With binary-encounter-Bethe (BEB) theory on Hartree-Fock orbitals with an ωB97M-V threshold, we obtain for gaseous Hf(NH2)2 (name: diamidohafnium) (remark: not checked against measurements; Hartree-Fock's electronic state may differ from DFT's; the spin-orbit correction may lower a closed shell slightly too much) a total electron impact ionisation cross-section at 50 eV of 10.6 Å², a total electron impact ionisation cross-section at 70 eV of 10.7 Å², a total electron impact ionisation cross-section at 100 eV of 10.1 Å², a total electron impact ionisation cross-section at 200 eV of 7.85 Å², a total electron impact ionisation cross-section at 500 eV of 4.56 Å² and a total electron impact ionisation cross-section at 1000 eV of 2.75 Å².
With ωB97M-V/SMD//B3LYP-D4, we obtain for the aqueous oxidation of the Si-H bond of SiH(SiH3)2-H (a cluster model of silicon) by H2O2 with F⁻ (3 further explicit waters, etchant at 1 mol/L, its parts already together, an alternative to the lowest path found, multistep oxidation) (remark: this method missed its lab check) an activation free energy at 25 °C (largest rise from the reactants or any earlier minimum) of 132.0 kJ mol⁻¹.